Simulation summary

* scandium aluminum oxide (ScAlO3) [No. 194], temperature: 300: Boltzmann equation in PET-MAD, on a structure that the potential relaxed and DFT didn't relative coherence contribution to the lattice thermal conductivity at room temperature (BTE, machine-learned potential) 2.28 %, Γ_4ph/Γ_total of heat-carrying modes (300 K, BTE, ML potential) 4.0 %, mean free path above which phonons carry half of the heat at room temperature (Boltzmann transport, machine-learned potential) 29.9 nm, κ_L along a at room temperature (MLIP, BTE) 25.16 W/mK, lattice thermal conductivity along the b axis at room temperature from the Boltzmann transport equation with a machine-learning potential 25.16 W/mK, c-axis κ_lat at room temperature from Boltzmann transport with a machine-learned force field 15.99 W/mK
* cadmium hafnium nitride (CdHfN2) [No. 166], temperature: 300: Boltzmann equation in PET-MAD, on a structure that the potential relaxed and DFT didn't relative coherence contribution to the lattice thermal conductivity at room temperature (BTE, machine-learned potential) 2.94 %, Γ_4ph/Γ_total of heat-carrying modes (300 K, BTE, ML potential) 8.6 %, mean free path above which phonons carry half of the heat at room temperature (Boltzmann transport, machine-learned potential) 19.3 nm, κ_L along a at room temperature (MLIP, BTE) 11.48 W/mK, lattice thermal conductivity along the b axis at room temperature from the Boltzmann transport equation with a machine-learning potential 11.48 W/mK, c-axis κ_lat at room temperature from Boltzmann transport with a machine-learned force field 5.94 W/mK
* NaAlC2N4 [No. 60], temperature: 300: Boltzmann equation in PET-MAD, on a structure that the potential relaxed and DFT didn't relative coherence contribution to the lattice thermal conductivity at room temperature (BTE, machine-learned potential) 11.97 %, Γ_4ph/Γ_total of heat-carrying modes (300 K, BTE, ML potential) 16.2 %, mean free path above which phonons carry half of the heat at room temperature (Boltzmann transport, machine-learned potential) 17.2 nm, κ_L along a at room temperature (MLIP, BTE) 5.18 W/mK, lattice thermal conductivity along the b axis at room temperature from the Boltzmann transport equation with a machine-learning potential 5.58 W/mK, c-axis κ_lat at room temperature from Boltzmann transport with a machine-learned force field 6.58 W/mK
* AgSr3LaMn2O9 [No. 150], temperature: 300: Boltzmann equation in PET-OMat, on a structure that the potential relaxed and DFT didn't relative coherence contribution to the lattice thermal conductivity at room temperature (BTE, machine-learned potential) 42.18 %, Γ_4ph/Γ_total of heat-carrying modes (300 K, BTE, ML potential) 8.8 %, mean free path above which phonons carry half of the heat at room temperature (Boltzmann transport, machine-learned potential) 5.2 nm, κ_L along a at room temperature (MLIP, BTE) 0.94 W/mK, lattice thermal conductivity along the b axis at room temperature from the Boltzmann transport equation with a machine-learning potential 0.94 W/mK, c-axis κ_lat at room temperature from Boltzmann transport with a machine-learned force field 1.77 W/mK
* rubidium copper tantalum telluride (RbCu2TaTe4) [No. 40], temperature: 300: Boltzmann equation in PET-MAD, on a structure that the potential relaxed and DFT didn't relative coherence contribution to the lattice thermal conductivity at room temperature (BTE, machine-learned potential) 24.88 %, Γ_4ph/Γ_total of heat-carrying modes (300 K, BTE, ML potential) 19.1 %, mean free path above which phonons carry half of the heat at room temperature (Boltzmann transport, machine-learned potential) 4.1 nm, κ_L along a at room temperature (MLIP, BTE) 0.28 W/mK, lattice thermal conductivity along the b axis at room temperature from the Boltzmann transport equation with a machine-learning potential 0.19 W/mK, c-axis κ_lat at room temperature from Boltzmann transport with a machine-learned force field 0.44 W/mK
* ZnSi2S [No. 160], temperature: 300: Boltzmann equation in PET-MAD, on a structure that the potential relaxed and DFT didn't relative coherence contribution to the lattice thermal conductivity at room temperature (BTE, machine-learned potential) 0.40 %, Γ_4ph/Γ_total of heat-carrying modes (300 K, BTE, ML potential) 9.4 %, mean free path above which phonons carry half of the heat at room temperature (Boltzmann transport, machine-learned potential) 78.8 nm, κ_L along a at room temperature (MLIP, BTE) 24.67 W/mK, lattice thermal conductivity along the b axis at room temperature from the Boltzmann transport equation with a machine-learning potential 24.67 W/mK, c-axis κ_lat at room temperature from Boltzmann transport with a machine-learned force field 19.25 W/mK
* ZnGa2GeN4 [I-42m], temperature: 300: Boltzmann equation in PET-MAD, on a structure that the potential relaxed and DFT didn't relative coherence contribution to the lattice thermal conductivity at room temperature (BTE, machine-learned potential) 0.33 %, Γ_4ph/Γ_total of heat-carrying modes (300 K, BTE, ML potential) 3.4 %, mean free path above which phonons carry half of the heat at room temperature (Boltzmann transport, machine-learned potential) 332.5 nm, κ_L along a at room temperature (MLIP, BTE) 90.22 W/mK, lattice thermal conductivity along the b axis at room temperature from the Boltzmann transport equation with a machine-learning potential 90.22 W/mK, c-axis κ_lat at room temperature from Boltzmann transport with a machine-learned force field 91.85 W/mK
* Y2O2Se [No. 164], temperature: 300: Boltzmann equation in PET-MAD, on a structure that the potential relaxed and DFT didn't relative coherence contribution to the lattice thermal conductivity at room temperature (BTE, machine-learned potential) 1.05 %, Γ_4ph/Γ_total of heat-carrying modes (300 K, BTE, ML potential) 5.1 %, mean free path above which phonons carry half of the heat at room temperature (Boltzmann transport, machine-learned potential) 32.7 nm, κ_L along a at room temperature (MLIP, BTE) 13.53 W/mK, lattice thermal conductivity along the b axis at room temperature from the Boltzmann transport equation with a machine-learning potential 13.53 W/mK, c-axis κ_lat at room temperature from Boltzmann transport with a machine-learned force field 11.39 W/mK
* AgBaHfTaO6 [No. 146], temperature: 300: Boltzmann equation in PET-MAD, on a structure that the potential relaxed and DFT didn't relative coherence contribution to the lattice thermal conductivity at room temperature (BTE, machine-learned potential) 20.92 %, Γ_4ph/Γ_total of heat-carrying modes (300 K, BTE, ML potential) 18.1 %, mean free path above which phonons carry half of the heat at room temperature (Boltzmann transport, machine-learned potential) 2.1 nm, κ_L along a at room temperature (MLIP, BTE) 2.79 W/mK, lattice thermal conductivity along the b axis at room temperature from the Boltzmann transport equation with a machine-learning potential 2.79 W/mK, c-axis κ_lat at room temperature from Boltzmann transport with a machine-learned force field 2.72 W/mK
* silver beryllium aluminum oxide (AgBe2AlO4) [No. 164], temperature: 300: Boltzmann equation in PET-MAD, on a structure that the potential relaxed and DFT didn't relative coherence contribution to the lattice thermal conductivity at room temperature (BTE, machine-learned potential) 1.00 %, Γ_4ph/Γ_total of heat-carrying modes (300 K, BTE, ML potential) 5.0 %, mean free path above which phonons carry half of the heat at room temperature (Boltzmann transport, machine-learned potential) 42.2 nm, κ_L along a at room temperature (MLIP, BTE) 87.11 W/mK, lattice thermal conductivity along the b axis at room temperature from the Boltzmann transport equation with a machine-learning potential 87.11 W/mK, c-axis κ_lat at room temperature from Boltzmann transport with a machine-learned force field 22.31 W/mK
* AgSi4As3 [P-43m], temperature: 300, grain: 50: Boltzmann equation in PET-MAD, on a structure that the potential relaxed and DFT didn't relative coherence contribution to the lattice thermal conductivity at room temperature (BTE, machine-learned potential) 8.79 %, Γ_4ph/Γ_total of heat-carrying modes (300 K, BTE, ML potential) 14.5 %, mean free path above which phonons carry half of the heat at room temperature (Boltzmann transport, machine-learned potential) 6.0 nm, κ_L along a at room temperature (MLIP, BTE) 2.18 W/mK, lattice thermal conductivity along the b axis at room temperature from the Boltzmann transport equation with a machine-learning potential 2.18 W/mK, c-axis κ_lat at room temperature from Boltzmann transport with a machine-learned force field 2.18 W/mK
* indium oxide (In2O3) [No. 68], temperature: 300: Boltzmann equation in PET-MAD, on a structure that the potential relaxed and DFT didn't relative coherence contribution to the lattice thermal conductivity at room temperature (BTE, machine-learned potential) 17.88 %, Γ_4ph/Γ_total of heat-carrying modes (300 K, BTE, ML potential) 6.9 %, mean free path above which phonons carry half of the heat at room temperature (Boltzmann transport, machine-learned potential) 79.1 nm, κ_L along a at room temperature (MLIP, BTE) 4.43 W/mK, lattice thermal conductivity along the b axis at room temperature from the Boltzmann transport equation with a machine-learning potential 4.62 W/mK, c-axis κ_lat at room temperature from Boltzmann transport with a machine-learned force field 5.07 W/mK; vs experimental value: In2O3 (cubic, Ia-3): thermal conductivity = 13.09 W/(m K) (single crystal, 298 K)
* ordered K0.5Na0.375Li0.125Si [No. 14], temperature: 300: Boltzmann equation in PET-MAD, on a structure that the potential relaxed and DFT didn't relative coherence contribution to the lattice thermal conductivity at room temperature (BTE, machine-learned potential) 53.00 %, Γ_4ph/Γ_total of heat-carrying modes (300 K, BTE, ML potential) 10.0 %, mean free path above which phonons carry half of the heat at room temperature (Boltzmann transport, machine-learned potential) 5.1 nm, κ_L along a at room temperature (MLIP, BTE) 0.46 W/mK, lattice thermal conductivity along the b axis at room temperature from the Boltzmann transport equation with a machine-learning potential 0.47 W/mK, c-axis κ_lat at room temperature from Boltzmann transport with a machine-learned force field 0.53 W/mK
* Na6SrBi2Mg2HgO12 [P2], temperature: 300: Boltzmann equation in PET-MAD, on a structure that the potential relaxed and DFT didn't relative coherence contribution to the lattice thermal conductivity at room temperature (BTE, machine-learned potential) 30.08 %, Γ_4ph/Γ_total of heat-carrying modes (300 K, BTE, ML potential) 8.3 %, mean free path above which phonons carry half of the heat at room temperature (Boltzmann transport, machine-learned potential) 10.8 nm, κ_L along a at room temperature (MLIP, BTE) 1.69 W/mK, lattice thermal conductivity along the b axis at room temperature from the Boltzmann transport equation with a machine-learning potential 1.37 W/mK, c-axis κ_lat at room temperature from Boltzmann transport with a machine-learned force field 1.36 W/mK
* Ag2CoIO6 [No. 148], temperature: 300: Boltzmann equation in PET-MAD, on a structure that the potential relaxed and DFT didn't relative coherence contribution to the lattice thermal conductivity at room temperature (BTE, machine-learned potential) 20.00 %, Γ_4ph/Γ_total of heat-carrying modes (300 K, BTE, ML potential) 13.0 %, mean free path above which phonons carry half of the heat at room temperature (Boltzmann transport, machine-learned potential) 13.5 nm, κ_L along a at room temperature (MLIP, BTE) 2.46 W/mK, lattice thermal conductivity along the b axis at room temperature from the Boltzmann transport equation with a machine-learning potential 2.46 W/mK, c-axis κ_lat at room temperature from Boltzmann transport with a machine-learned force field 2.77 W/mK
* lanthanum molybdenum nitride (LaMoN3) [No. 15], temperature: 300: Boltzmann equation in PET-MAD, on a structure that the potential relaxed and DFT didn't relative coherence contribution to the lattice thermal conductivity at room temperature (BTE, machine-learned potential) 50.21 %, Γ_4ph/Γ_total of heat-carrying modes (300 K, BTE, ML potential) 12.9 %, mean free path above which phonons carry half of the heat at room temperature (Boltzmann transport, machine-learned potential) 1.6 nm, κ_L along a at room temperature (MLIP, BTE) 0.77 W/mK, lattice thermal conductivity along the b axis at room temperature from the Boltzmann transport equation with a machine-learning potential 0.66 W/mK, c-axis κ_lat at room temperature from Boltzmann transport with a machine-learned force field 1.04 W/mK
* Ca2BN2Cl [No. 166], temperature: 300: Boltzmann equation in PET-MAD, on a structure that the potential relaxed and DFT didn't relative coherence contribution to the lattice thermal conductivity at room temperature (BTE, machine-learned potential) 1.97 %, Γ_4ph/Γ_total of heat-carrying modes (300 K, BTE, ML potential) 23.0 %, mean free path above which phonons carry half of the heat at room temperature (Boltzmann transport, machine-learned potential) 15.8 nm, κ_L along a at room temperature (MLIP, BTE) 8.28 W/mK, lattice thermal conductivity along the b axis at room temperature from the Boltzmann transport equation with a machine-learning potential 8.28 W/mK, c-axis κ_lat at room temperature from Boltzmann transport with a machine-learned force field 5.10 W/mK
* PdSeS [No. 29], temperature: 300: Boltzmann equation in PET-MAD, on a structure that the potential relaxed and DFT didn't relative coherence contribution to the lattice thermal conductivity at room temperature (BTE, machine-learned potential) 3.63 %, Γ_4ph/Γ_total of heat-carrying modes (300 K, BTE, ML potential) 12.1 %, mean free path above which phonons carry half of the heat at room temperature (Boltzmann transport, machine-learned potential) 36.9 nm, κ_L along a at room temperature (MLIP, BTE) 0.41 W/mK, lattice thermal conductivity along the b axis at room temperature from the Boltzmann transport equation with a machine-learning potential 8.76 W/mK, c-axis κ_lat at room temperature from Boltzmann transport with a machine-learned force field 9.99 W/mK
* GaSiAsSe [No. 187], temperature: 300: Boltzmann equation in PET-MAD, on a structure that the potential relaxed and DFT didn't relative coherence contribution to the lattice thermal conductivity at room temperature (BTE, machine-learned potential) 0.04 %, Γ_4ph/Γ_total of heat-carrying modes (300 K, BTE, ML potential) 10.5 %, mean free path above which phonons carry half of the heat at room temperature (Boltzmann transport, machine-learned potential) 206.4 nm, κ_L along a at room temperature (MLIP, BTE) 65.96 W/mK, lattice thermal conductivity along the b axis at room temperature from the Boltzmann transport equation with a machine-learning potential 65.96 W/mK, c-axis κ_lat at room temperature from Boltzmann transport with a machine-learned force field 1.62 W/mK
* MgSe [P63mc], temperature: 300, grain: 20: Boltzmann equation in PET-MAD, on a structure that the potential relaxed and DFT didn't relative coherence contribution to the lattice thermal conductivity at room temperature (BTE, machine-learned potential) 0.19 %, Γ_4ph/Γ_total of heat-carrying modes (300 K, BTE, ML potential) 18.9 %, mean free path above which phonons carry half of the heat at room temperature (Boltzmann transport, machine-learned potential) 78.6 nm, κ_L along a at room temperature (MLIP, BTE) 21.89 W/mK, lattice thermal conductivity along the b axis at room temperature from the Boltzmann transport equation with a machine-learning potential 21.89 W/mK, c-axis κ_lat at room temperature from Boltzmann transport with a machine-learned force field 25.67 W/mK
* Ni2AsO4F [P21/c], temperature: 300: Boltzmann equation in PET-OMat, on a structure that the potential relaxed and DFT didn't relative coherence contribution to the lattice thermal conductivity at room temperature (BTE, machine-learned potential) 20.46 %, Γ_4ph/Γ_total of heat-carrying modes (300 K, BTE, ML potential) 5.8 %, mean free path above which phonons carry half of the heat at room temperature (Boltzmann transport, machine-learned potential) 35.8 nm, κ_L along a at room temperature (MLIP, BTE) 2.78 W/mK, lattice thermal conductivity along the b axis at room temperature from the Boltzmann transport equation with a machine-learning potential 3.41 W/mK, c-axis κ_lat at room temperature from Boltzmann transport with a machine-learned force field 3.02 W/mK
* magnesium zinc vanadium oxide (Mg2ZnVO4) [No. 123], temperature: 300: Boltzmann equation in PET-OMat, on a structure that the potential relaxed and DFT didn't relative coherence contribution to the lattice thermal conductivity at room temperature (BTE, machine-learned potential) 4.88 %, Γ_4ph/Γ_total of heat-carrying modes (300 K, BTE, ML potential) 9.7 %, mean free path above which phonons carry half of the heat at room temperature (Boltzmann transport, machine-learned potential) 50.1 nm, κ_L along a at room temperature (MLIP, BTE) 12.03 W/mK, lattice thermal conductivity along the b axis at room temperature from the Boltzmann transport equation with a machine-learning potential 12.03 W/mK, c-axis κ_lat at room temperature from Boltzmann transport with a machine-learned force field 11.77 W/mK
* yttrium copper oxide (YCuO2) [No. 166], temperature: 300: Boltzmann equation in PET-MAD, on a structure that the potential relaxed and DFT didn't relative coherence contribution to the lattice thermal conductivity at room temperature (BTE, machine-learned potential) 0.52 %, Γ_4ph/Γ_total of heat-carrying modes (300 K, BTE, ML potential) 16.7 %, mean free path above which phonons carry half of the heat at room temperature (Boltzmann transport, machine-learned potential) 136.3 nm, κ_L along a at room temperature (MLIP, BTE) 19.57 W/mK, lattice thermal conductivity along the b axis at room temperature from the Boltzmann transport equation with a machine-learning potential 19.57 W/mK, c-axis κ_lat at room temperature from Boltzmann transport with a machine-learned force field 24.75 W/mK
* Ni3B2O6 [No. 58], temperature: 300, grain: 20: Boltzmann equation in PET-OMat, on a structure that the potential relaxed and DFT didn't relative coherence contribution to the lattice thermal conductivity at room temperature (BTE, machine-learned potential) 3.81 %, Γ_4ph/Γ_total of heat-carrying modes (300 K, BTE, ML potential) 4.0 %, mean free path above which phonons carry half of the heat at room temperature (Boltzmann transport, machine-learned potential) 40.1 nm, κ_L along a at room temperature (MLIP, BTE) 10.08 W/mK, lattice thermal conductivity along the b axis at room temperature from the Boltzmann transport equation with a machine-learning potential 9.09 W/mK, c-axis κ_lat at room temperature from Boltzmann transport with a machine-learned force field 9.01 W/mK